1. hydroxylated monoclinic HfO2(001), with 7.6 bridging OH per nm², surface O atom (bonded to 2 Hf, and to Zr of the adsorbate; 0.5 Å below the adsorbate-free surface's top heavy atom; one of 2 alike) beside the adsorbed product of the step O-H* + ZrCp(NMe2)3 → O-Zr(C5H5)(NMe2)2* + HNMe2, coverage 0.95 per nm²: r2SCAN ΔSCF on r2SCAN+rVV10 geometries (remark: its lab check passed, but had no case like this; the product may have lower forms) O 1s core ionization energy (relative to the vacuum level of the surface with no adsorbate, calibrated using one experimental peak) 534.91 eV, O 1s chemical shift referenced to the substrate's own O 1s line -0.40 eV, O 1s XPS shift due to initial-state effects, measured from the substrate's own peak -0.30 eV, final-state contribution to the O 1s core-level shift relative to the substrate peak -0.10 eV